Q: What does hybrid DFT (HSE06) give for K2HgSnSb2 (space group P3m1)?
A: The calculated least direct gap is 0.09 eV, the calculated band gap with spin-orbit coupling is 0.16 eV and the calculated least direct gap with spin-orbit coupling is 0.16 eV.

Task: estimate the DFT (r2SCAN) result for Ta3Pt4 (space group I4/mmm).
Answer: colour CIELAB (L*) 76, colour CIELAB (a*) -2, colour CIELAB (b*) -5 and colour CIELAB (C*) 6